formula & space group & theory & direct absorption at 589 nm [per μm] & efficiency of an ideal solar cell 0.5 μm thick by direct absorption [%] \\
\hline
half-Heusler ScNiSb & F-43m & r²SCAN shifted to the HSE06 gap & 33 & 3.2 \\